DFT results

reactant complex (RC) of the protolysis Ta(CH₃)(NH₂)₂Cl₂(g) + NH₃(g) → Ta(NH₂)₃Cl₂(g) + CH₄(g), in the singlet electronic state by ωB97X-D3(BJ) -> ΔS with respect to the free reactants at 298 K and 1 bar -153.4 J/(mol K), Hirshfeld partial charge summed over the first reactant's atoms -0.25 e
product complex of the gas-phase ligand exchange Ir(acac)3 + BH3 → IrH(acac)2 + BH2OC(CH3)(CHC(CH3)(O)), singlet; acac: acetylacetonate by ωB97X-D3(BJ) -> ΔS with respect to the free reactants at 298 K and 1 bar -137.6 J/(mol K), Hirshfeld partial charge summed over the first reactant's atoms 0.16 e